First-principles data

Crystal, Symmetry, Case, Theory, Calculated band gap [eV]
rhombohedral CaSSeY, #160, -, HSE06, 0.00
tetragonal Au4Ca2GaZn3, #115, -1.5% uniaxial strain along [110], PBEsol, 0.00
tetragonal GeInNaS4, #82, -, B1WC, 3.64
YSc3BN5, Imm2, -, GW (G₀W₀@HSE06), 0.54
tetragonal BrCl5Rb2Ti, #107, "+2.25% uniaxial strain along [110], other dimensions held", HSE06, 3.15
triclinic Al5Co2Cu2Ni, #2, -, r2SCAN+rVV10, 0.00
monoclinic C3H9ClSi, #11, at 4 GPa, r2SCAN+D3(BJ)-ATM, 6.65
SrAuGe2, Cmcm, -, TASK, 0.00
triclinic C7H6FN3O4S2, #1, -, rVV10, 3.34
triclinic Co2HfSc2Zr2, #1, -, r2SCAN, 0.00
orthorhombic yttrium monocarbide, #63, -, r2SCAN, 0.00
trigonal Ge3S2Te4, #156, "+1% biaxial strain in the (0001) plane, other dimensions held", rev-vdW-DF2, 0.00